compound; space group; method; result
MgPt3O8; R-3m; r2SCAN+rVV10; "interband ε2 (3 eV) 2.6; interband ε2 (5 eV) 10"
Ti3Co2Sn3; P-62m; DFT-r2SCAN; "interband ε2 (0.5 eV) 56; interband ε2 (0.75 eV) 49; interband ε2 (1 eV) 40; interband ε2 (1.25 eV) 29; interband ε2 (1.5 eV) 25; interband ε2 (2 eV) 23"
Ga5Al2; P4/mbm; DFT-r2SCAN; "interband ε2 (0.5 eV) 242; interband ε2 (0.75 eV) 167; interband ε2 (1 eV) 92; interband ε2 (1.25 eV) 57; interband ε2 (1.5 eV) 41; interband ε2 (2 eV) 20"
LiYPtGe2; I-4m2; DFT-r2SCAN; "interband ε2 (3 eV) 11; interband ε2 (5 eV) 8.3"
MgPtGe; F-43m; DFT-r2SCAN; "interband ε2 (0.5 eV) 15; interband ε2 (0.75 eV) 17; interband ε2 (1 eV) 41; interband ε2 (1.25 eV) 21; interband ε2 (1.5 eV) 10; interband ε2 (2 eV) 4.2"
Rh2InP; Pmmn; DFT-r2SCAN; "interband ε2 (0.5 eV) 12; interband ε2 (0.75 eV) 16; interband ε2 (1 eV) 17; interband ε2 (1.25 eV) 23; interband ε2 (1.5 eV) 21; interband ε2 (2 eV) 14"
TiNbAlC; P-6m2; DFT-r2SCAN; "interband ε2 (3 eV) 16; interband ε2 (5 eV) 14"
NaSn5; P-421m; DFT-r2SCAN; "interband ε2 (0.5 eV) 12; interband ε2 (0.75 eV) 18; interband ε2 (1 eV) 27; interband ε2 (1.25 eV) 20; interband ε2 (1.5 eV) 18; interband ε2 (2 eV) 22"
CrNi6Zn; P4/mmm; DFT-r2SCAN; "interband ε2 (0.5 eV) 60; interband ε2 (0.75 eV) 69; interband ε2 (1 eV) 73; interband ε2 (1.25 eV) 54; interband ε2 (1.5 eV) 51; interband ε2 (2 eV) 32"
Mg7Pd2Ag; P3m1; DFT-r2SCAN; "interband ε2 (0.5 eV) 124; interband ε2 (0.75 eV) 45; interband ε2 (1 eV) 34; interband ε2 (1.25 eV) 19; interband ε2 (1.5 eV) 10; interband ε2 (2 eV) 4.8"
Mo2RuPd; I4/mmm; DFT-r2SCAN; "interband ε2 (3 eV) 27; interband ε2 (5 eV) 9.9"
Ta4Rh3; P6/mmm; DFT-r2SCAN; "interband ε2 (3 eV) 23; interband ε2 (5 eV) 11"